Calculated properties

| Compound | Symmetry | System | Functional | Remark | Substitutional energy [eV] |
|---|---|---|---|---|---|
| Mn$_{3}$Co$_{4}$Si | I4/mmm, no. 139 | As-on-Si substitution (As$_\text{Si}$), 1-in-4 replacement | PET-OMat-S (machine-learned potential) | - | 1.04 |
| Te$_{4}$O$_{9}$ | R$\bar{3}$, no. 148 | Bi-on-Te substitution (Bi$_\text{Te}$) (6-fold site), 1-in-8 replacement | rev-vdW-DF2 | doubtful | 2.01 |